Q: What does HSE06 give for a neutral Te vacancy (next to 3 Pb and 3 Sn) in MgPb3Sn2Te6 (space group P-1) (36-atom cell, from the pure elements) (remark: doubtful: it includes the strain energy of another functional's geometry)?
A: The formation energy is 2.20 eV.

Q: What does PET-MAD-S 1.6+D3(BJ) (machine-learned potential) give for a neutral Se vacancy defect (site 5 of 5) in monoclinic TiPt3S3Se5 (space group Cm) (24-atom cell, chemical potentials of the pure elements)?
A: The formation energy is 2.35 eV.

Q: What does r²SCAN give for a neutral Sn antisite on the Mg site (next to 12 Mg) in hexagonal Mg14YSn (space group P-6m2) (32-atom cell, chemical potentials of the pure elements)?
A: The formation energy is -0.22 eV.

Q: What does r2SCAN+rVV10 give for a neutral Al antisite on the Ti site in tetragonal TiRu2Al (space group P4/mmm) (32-atom cell, chemical potentials of the pure elements) (remark: doubtful: it includes the strain energy of another functional's geometry)?
A: The formation energy is 0.20 eV.

Q: What does r2SCAN+rVV10 give for a neutral Mg vacancy defect (site 1 of 2) in orthorhombic MgZnO2 (space group Pmc21) (32-atom cell, chemical potentials of the pure elements)?
A: The formation energy is 8.92 eV.

Q: What does PBEsol give for a neutral interstitial N atom in monoclinic Cu5Si2S7 (space group C2) (28-atom cell, chemical potentials of the pure elements) (remark: doubtful: it relaxed to a cell whose proportions differ from the given one's by over 8%)?
A: The formation energy is 1.92 eV.

Task: estimate the HSE06 result for a neutral Ru vacancy defect (next to 4 Nb and 4 Ti) in trigonal Ti3TaNb2Ru6 (space group P-3m1) (36-atom cell, chemical potentials of the pure elements) (remark: doubtful: it includes the strain energy of another functional's geometry).
Answer: formation energy 1.34 eV

Q: What does PET-OMat-S (machine-learned potential) give for a neutral La vacancy defect (next to 2 As and 4 Se) in orthorhombic La2AsSe (space group Pmmn) (32-atom cell, chemical potentials of the pure elements)?
A: The formation energy is 2.85 eV.

Task: estimate the PET-OMat-S (machine-learned potential) result for a neutral Mg antisite on the Si site (9-fold site) in orthorhombic MgScPt4Si2 (space group Amm2) (24-atom cell, chemical potentials of the pure elements).
Answer: formation energy 0.77 eV

Task: estimate the HSE06 result for a neutral P vacancy defect (site 3 of 5) in monoclinic Mo8P5 (space group Pm) (26-atom supercell, Mo-rich conditions) (remark: doubtful: it includes the strain energy of another functional's geometry).
Answer: formation energy 2.08 eV

Task: estimate the vdW-DF-cx result for a neutral Mg vacancy defect (next to 12 Mg) in tetragonal Mg7Al (space group I4/mmm) (40-atom supercell, Al-rich conditions) (remark: doubtful: it includes the strain energy of another functional's geometry).
Answer: formation energy 0.77 eV

Task: estimate the rVV10 result for a neutral Cl vacancy defect (site 2 of 8) in orthorhombic W6PCl17 (space group Imm2) (24-atom cell, chemical potentials of the pure elements) (remark: doubtful: the cell isn't fully relaxed).
Answer: formation energy 3.15 eV

Task: estimate the PBEsol result for a neutral As antisite on the P site in orthorhombic Rb2AsP2 (space group Fmmm) (50-atom cell, chemical potentials of the pure elements).
Answer: formation energy 0.11 eV

Task: estimate the PBEsol result for a neutral Se vacancy defect (site 5 of 6) in monoclinic Cd7ZnS2Se6 (space group Pm) (32-atom cell, chemical potentials of the pure elements).
Answer: formation energy 2.80 eV

Q: What does PET-OMat-S (machine-learned potential) give for a neutral Na vacancy defect in orthorhombic Na2FeSe2 (space group Ibam) (30-atom cell, chemical potentials of the pure elements) (remark: not the ground state)?
A: The formation energy is 1.29 eV.

Task: estimate the PET-MAD-S 1.6 (machine-learned potential) result for a neutral C vacancy defect (site 5 of 7) in triclinic Hf3Ta4C7 (space group P1) (42-atom cell, chemical potentials of the pure elements).
Answer: formation energy 1.70 eV

Task: estimate the r²SCAN result for a neutral Al vacancy (next to 12 Al, 1 Ru and 1 Y) in YRuAl11 (space group P-1) (26-atom cell, from the pure elements).
Answer: formation energy 0.85 eV

Q: What does r²SCAN give for neutral interstitial Rb in monoclinic Rb6AlSb3 (space group P21/m) (40-atom cell, chemical potentials of the pure elements) (remark: doubtful)?
A: The formation energy is 1.47 eV.

Q: What does MACE-MPA-0 (machine-learned potential) give for a neutral Ga vacancy defect in tetragonal Ir2ZnGa (space group P4/mmm) (32-atom cell, chemical potentials of the pure elements)?
A: The formation energy is 2.73 eV.

Q: What does MACE-MPA-0 (machine-learned potential) give for a neutral interstitial O atom in monoclinic LaZn5Ga7 (space group C2) (26-atom cell, chemical potentials of the pure elements)?
A: The formation energy is -2.52 eV.

Task: estimate the r2SCAN+D3(BJ) result for a neutral Sn vacancy defect (site 3 of 3) in monoclinic Sn3PtS5Te3 (space group Cm) (24-atom cell, chemical potentials of the pure elements) (remark: doubtful: it includes the strain energy of another functional's geometry).
Answer: formation energy 1.90 eV

Task: estimate the PBEsol result for a neutral Pt vacancy defect in tetragonal RhPt2Zn (space group I4/mmm) (32-atom cell, chemical potentials of the pure elements).
Answer: formation energy 1.55 eV

Task: estimate the optPBE-vdW result for a neutral Pd vacancy defect (site 1 of 3) in orthorhombic Pd5Au2Cu (space group Pbam) (32-atom cell, chemical potentials of the pure elements) (remark: doubtful: it includes the strain energy of another functional's geometry).
Answer: formation energy 0.93 eV

Task: estimate the PBEsol result for a neutral Ag vacancy defect in tetragonal IrAgCu6 (space group P4/mmm) (32-atom cell, chemical potentials of the pure elements).
Answer: formation energy 1.55 eV